First-principles data

formula, symmetry, functional, result
Al3PdSr2, P63/mmc, r2SCAN, mean net atomic charge of Sr from Bader analysis 1.24 e; mean net atomic charge of Pd from Bader analysis -2.01 e; mean net atomic charge of Al from Bader analysis -0.15 e
edenharterite PbTlAs3S6, -, r2SCAN, conduction-band effective mass 0.81 m_e
Th(C2O4)2·2H2O, C2/c, r2SCAN+rVV10, shear elastic modulus 18.8 GPa; Young's modulus E 49.3 GPa; Poisson's ratio σ 0.31; crystallographic density Dx 3.57 g/cm^3; K 31.5 GPa; Ranganathan–Ostoja-Starzewski anisotropy index 5.7
Cs2CuCmBr6, Fm-3m, r2SCAN+rVV10, VB1–VB2 splitting in the spin channel of the VBM 0.00 eV